DFT results

Calculations on a neutral Al vacancy (site 1 of 2) in Al2B3N5 (space group R3m) (40-atom cell) with GGA-PBEsol (remark: doubtful: the moment doesn't fit the electron count, so bands are partly filled on this k-mesh) yield a net spin moment of the cell of 0.508 μB and a largest spin moment on one atom of 0.144 μB.
Calculations on a neutral In vacancy in ScInO3 (space group P63/mmc) (30-atom cell) with r2SCAN meta-GGA yield a net spin moment of the cell of 3 μB and a largest spin moment on one atom of 0.269 μB.
Calculations on a Cu-on-Pb substitution (Cu_Pb) in tetragonal ordered PbHf0.5Ti0.5O3 (space group I4mm, #107) (1 in 8) with r2SCAN meta-GGA yield a net spin moment of the cell of 1 μB and a largest spin moment on one atom of 0.614 μB.
With r2SCAN meta-GGA, we obtain for the neutral Cu vacancy (V_Cu) (site 1 of 2) in monoclinic ScCu3In2O6 (space group C2/m, #12) (36-atom cell) (remark: doubtful) a net spin moment of the cell of 0.033 μB and a largest spin moment on one atom of 0.103 μB.
With GGA-PBE, we obtain for the neutral P vacancy (V_P) (site 3 of 3) in orthorhombic ordered Ga0.25Al0.75P0.75As0.25 (space group Pmm2, #25) (32-atom cell) (remark: doubtful) a net spin moment of the cell of 0.339 μB and a largest spin moment on one atom of 0.044 μB.
With HSE03, we obtain for a substitutional N atom (N_C) in a sheet of C (1 in 32) (remark: doubtful) a net spin moment of the cell of 0.500 μB and a largest spin moment on one atom of 0.045 μB.
Calculations on Mg substituting for Ag in CsKAgScCl6 (space group F-43m) (1 in 4) with GGA-PBE yield a net spin moment of the cell of 1 μB and a largest spin moment on one atom of 0.248 μB.
With GGA-PBEsol, we obtain for a F-on-O substitution (F_O) in tetragonal RbAuO (space group I4/mmm, #139) (8.33% F) a net spin moment of the cell of 1 μB and a largest spin moment on one atom of 0.144 μB.
Calculations on Cl substituting for O in Na2MgC2O6 (space group R-3) (1 in 24) with revPBE+D3(BJ) yield a net spin moment of the cell of 1 μB and a largest spin moment on one atom of 0.171 μB.
Calculations on the neutral Mn vacancy (V_Mn) in cubic BaMnO3 (40-atom cell) with GGA-PBEsol (remark: doubtful: the moment doesn't fit the electron count, so bands are partly filled on this k-mesh) yield a net spin moment of the cell of 1.661 μB and a largest spin moment on one atom of 2.247 μB.
Calculations on the neutral Cr vacancy (V_Cr) in eskolaite (Cr2O3) (40-atom cell) with r2SCAN meta-GGA yield a net spin moment of the cell of 0.000 μB and a largest spin moment on one atom of 2.328 μB.
Calculations on neutral interstitial H (H_i) in wurtzite AlN (48-atom cell) with DFT-LDA yield a net spin moment of the cell of 1 μB and a largest spin moment on one atom of 0.512 μB.
With GGA-PBEsol, we obtain for a neutral vanadium interstitial in tetragonal scheelite BiVO4 (space group I4_1/a, #88) (24-atom cell) a net spin moment of the cell of 1 μB and a largest spin moment on one atom of 0.912 μB.
With GGA-PBEsol, we obtain for the neutral N vacancy (V_N) (site 2 of 8) in monoclinic ordered Sn1.5GeSi0.5N4 (space group Pm, #6) (28-atom cell) (remark: doubtful) a net spin moment of the cell of 0.283 μB and a largest spin moment on one atom of 0.051 μB.
With r2SCAN meta-GGA, we obtain for a Pb-on-Cr substitution (Pb_Cr) in orthorhombic ordered Na0.5Li0.5CrF4 (space group Immm, #71) (1 in 6) a net spin moment of the cell of 14 μB and a largest spin moment on one atom of 2.378 μB.
With GGA-PBE, we obtain for the neutral Zn vacancy (V_Zn) in orthorhombic Mg2ZnO3 (space group Immm, #71) (30-atom cell) a net spin moment of the cell of 2 μB and a largest spin moment on one atom of 0.166 μB.